Calculated properties

r2SCAN ΔSCF predicts that the (Hᵢ–Te_{P}) defect complex in GaP (charge 0, atom: P with 4 Ga at 2.34 to 2.36 Å, 2.9 Å from the defect) (remark: such values missed their lab check, which had only other elements; one k-point can split like atoms by about 0.3 eV) has a core-level P 2p binding-energy shift (relative to the perfect crystal) of -0.18 eV, an initial-state part of the P 2p shift (relative to the perfect crystal) of -0.17 eV and a final-state (screening) part of the P 2p shift (relative to the perfect crystal) of -0.01 eV.